DFT results

AuPdSc$_2$ [P4/mmm]; HSE06; E$_f$ -0.9 eV per atom